Within transition-state theory on HSE06-D3(BJ)//r2SCAN+rVV10 with a CCSD(T) cluster correction, the reaction O-H* + SiH3Cl → O-SiH3* + HCl (first ligand exchange) on a-SiO₂ (4.1 OH/nm²) (slab area 1.45 nm² per cell) (remark: r2SCAN+rVV10 missed its lab check on barriers; one patch of a glass that a learned potential made) is found to have a lg(k/s⁻¹) for passage over the barrier from the adsorbed state at 300 °C of 0.7 and a lg(k/s⁻¹) for passage over the barrier from the adsorbed state at 400 °C of 2.2.
An In atom (with a share of the trapped electrons; neighbours O at 2.12, 2.19, 2.25 and 2.57 Å; nearest metal In at 2.81 Å; 5.16 Å from the defect) at interstitial H (charge -1; as a hydroxyl; nearest metals Ga at 2.4 Å, In at 2.6 Å, Ga at 2.8 Å, In at 3.0 Å and In at 3.1 Å) in amorphous In-Ga oxide (In:Ga = 2:1) was studied in DFT-r2SCAN (remark: not checked against measurements; a learned potential made the glass; metals trap two of the electrons, and in HSE06 such forms are almost never as stable as charge +1; without the cell's charged background, about 0.2 eV higher per unit of positive charge; with the core hole its sign may differ), where its In 1s binding energy shift without final-state effects, relative to the In average in the defect-free film equals 0.12 eV and its initial-state In 1s core-level shift (CLS) from the same atom's binding energy in the pristine structure equals -0.45 eV.
Li on Ga's site next to N on O's site in beta-Ga2O3 (space group C2/m) (charge +2, spin 1/2, on the Ga site with 4 O at a mean 1.84 Å and the O site with 3 Ga at a mean 1.87 Å, about C1 symmetry, nucleus: Li with 4 O at 1.73 to 2.12 Å, 1 N at 2.15 Å and 1 Ga at 2.42 Å, part of the defect, 2.15 Å from the atom with the most spin) was studied in PBEsol on HSE06 geometries, where its a_iso(⁷Li) equals -3.75 MHz, its anisotropic ⁷Li hyperfine constant b (A∥ = a + 2b) equals 2.12 MHz, its nuclear quadrupole coupling constant of lithium-7 equals 0.24 MHz and its Voronoi atomic spin population ρ equals 0.022 electrons.
The V_Pt–Br complex in platinum dialuminide (space group Fm3̄m) (Br coordinated by 8 Al, vacancy formation energy included, Br from HBr releasing H₂, removed Pt referenced to elemental Pt) was studied in DFT-r2SCAN (remark: not checked against measurements), where its solution energy without ZPE correction equals 3.08 eV and its ZPE-corrected solution energy equals 3.07 eV.
Within DFT-HSE06, Pt on Zr's site in monoclinic ZrO2 (space group P21/c) (net spin 1 μB at charge -1 and 0 μB at charge -2, in a metastable form at charge -1) (remark: one charge is never the lowest (negative U)) is found to have a (−/2−) charge transition level above the VBM of 2.26 eV and a (−/2−) charge transition level below the CBM of 3.03 eV.
Within r2SCAN + transition-state theory with r2SCAN vibrations, a single Si vacancy at the Si-terminated C11b-MoSi₂(101) surface (ideal surface with the energetically preferred termination) (remark: this method missed its lab check on pure metals' adatoms; this ideal face wouldn't be stable in equilibrium) is found to have a log10 of the single-defect diffusivity transverse to [010] in cm² s⁻¹ at 300 °C of -13.9.
A C atom (in C6H14N; bonded to H, N and 2 C; one of 2 alike) of the adsorbed product of the step SiH3(NiPr2) → SiH3* + NiPr2* on clean (100) surface of TiN (surface coverage 0.86 nm⁻²) was studied in PBEsol ΔSCF on r2SCAN+rVV10 geometries (remark: its lab check passed, but had no case like this; the product may have lower forms; the hole is probably overscreened in this small cell), where its C 1s binding energy (referenced to the Fermi level, calibrated to one measured line) equals 286.30 eV.
Within r2SCAN with semicore states, an O atom (bonded to 1 In and 3 Zn at 1.98 to 2.09 Å) in amorphous In-Ga-Zn-O (In:Ga:Zn = 1:3:6) (non-defective cell, melt-quench realization 8) (remark: such values missed their lab check; a learned potential made the glass) is found to have an electric quadrupole coupling constant C_Q of the O-17 nucleus of 1.33 MHz.
Within rev-vdW-DF2, single H atom adsorbed on Ru(0001) with 1.9 preadsorbed hexafluoroacetylacetonate ligands per nm² (1.59 nm² cell, hfac: hexafluoroacetylacetonate) is found to have a minimum bond length from adsorbed-species hydrogen to surface ruthenium of 1.90 Å.
Interstitial I diffusion in tantalum monocarbide (space group Fm3̄m) (I on the C sublattice in equilibrium, displaced C ejected, ambient 1 bar HI plus 1 bar H₂, dilute-limit, compound formation neglected) was studied in r2SCAN+rVV10 + harmonic transition-state theory on rescaled r2SCAN geometries and vibrations (remark: not checked against measurements; the small cell strains the interstitial, raising its energy; the small cell strains the saddle, raising its energy; a lower path may have been missed), where its log₁₀[Φ/(atoms m⁻¹ s⁻¹)] at 100 °C equals -246.8, its log₁₀[Φ/(atoms m⁻¹ s⁻¹)] at 400 °C equals -129.3 and its log₁₀[Φ/(atoms m⁻¹ s⁻¹)] at 800 °C equals -74.7.
An O atom (bonded to 1 In, 1 Ga and 1 Zn at 1.94 to 2.03 Å) in amorphous In-Ga-Zn oxide (In:Ga:Zn = 3:2:1) (defect-free, quenched sample 3) was studied in LAK on r2SCAN geometries (remark: such values missed their lab check; a learned potential made the glass), where its electric quadrupole coupling constant C_Q of the O-17 nucleus equals 3.44 MHz.
A vacancy of O in rutile TiO2 (space group P42/mnm) (net spin 1 μB at charge +1 and 2 μB at charge 0) was studied in DFT-HSE06 (remark: depends on the cell's size; from an extrapolated curve; such barriers missed their lab check, and real ones can be far lower), where its classical activation energy for electron capture at charge +1, from the CC diagram equals 0.12 eV and its ΔEb for e⁻ capture (Marcus), initial charge state +1 equals 0.12 eV.
Within r2SCAN+rVV10, the reaction Y-O + H2 → Y-H + H-O of one molecule with one Y-O bond in amorphous Y2O3 (at one 2.32 Å bond picked for a low transition state, with the attacked Y bonded to 6 O, and the leaving O to 3 Y at angles of 96° and 131° to the bond) (remark: a learned potential made the glass; other bonds change too) is found to have a zero-point correction ΔE_ZPE for the intact molecule adjacent to the bond before reaction (vs. isolated molecule and pristine glass) of 0.16 eV, a zero-point energy correction to the transition-state energy relative to the free gas and the empty glass of 0.11 eV and a ZPE correction to ΔE_rxn (relative to the separated gas molecule and glass) of 0.18 eV.
Within CCSD(T)//ωB97X-D3(BJ), the dipolar dissociation (DD) channel e⁻ + Nb(SH)₅ → [SH]⁻ + [Nb(SH)₄]⁺ + e⁻ (gas phase) (remark: not checked against measurements) is found to have a 0 K thermochemical threshold energy of 7.10 eV.
An O atom (bonded to 3 Ga; 2.84 Å from the defect) at an O vacancy holding two H (charge 0; as two H on metals; the missing O was bonded to 2 Ga and 1 Zn; nearest metals Ga at 1.7 Å, Ga at 1.9 Å, Zn at 2.0 Å, Ga at 3.0 Å and Ga at 3.2 Å) in amorphous Ga-Zn mixed oxide with a molar Ga-to-Zn ratio of 5:1 was studied in LAK on r2SCAN geometries (remark: such values missed their lab check; a learned potential made the glass), where its electric quadrupole coupling constant C_Q of the O-17 nucleus equals 5.83 MHz.
Within harmonic transition-state theory on RPBE//rev-vdW-DF2, the ZrF₃–F bond-breaking step ZrF₄* → ZrF₃* + F* on Al-terminated D023-ZrAl₃(110) is found to have a log₁₀ of the forward rate constant kf (s⁻¹) at 200 °C of 5.1, a log₁₀ of the forward rate constant kf (s⁻¹) at 300 °C of 6.7, a log₁₀ of the forward rate constant kf (s⁻¹) at 400 °C of 7.7, a log10 of the reverse rate coefficient in s⁻¹ per surface site at 300 °C, for unit coverages of the reacting species of 10.4 and a log10 of the fraction of gas-phase collisions with the surface that lead to reaction at 300 °C of -2.3.